Calculated properties

crystal, system, functional, Seebeck coefficient at 900 K (doping 1e+18 per cm³) [μV/K], Seebeck coefficient at 900 K (doping 1e+19 per cm³) [μV/K], Seebeck coefficient at 900 K (doping 1e+20 per cm³) [μV/K], Seebeck coefficient at 900 K (doping 1e+21 per cm³) [μV/K]
delafossite SmCuO2, p-type transport, r2SCAN with spin–orbit coupling, 923, 724, 526, 330